Simulation summary

Q: What does rev-vdW-DF2 give for AlClF adsorbed on Al-terminated Al3Ta(110)?
A: The shortest bond from adsorbate Al to surface Ta is 2.63 Å, the shortest bond from adsorbate Al to surface Al is 2.77 Å, the shortest bond from adsorbate F to surface Al is 1.94 Å, the Al-Cl bond length within the adsorbate is 2.13 Å and the Al-F bond length within the adsorbate is 1.82 Å.